Calculated properties

PbGe3 (lead germanide) [#156], at the lattice parameters of SnGe3 by LAK → density of states within about 0.4 eV of the Fermi level 0.122 states/eV per atom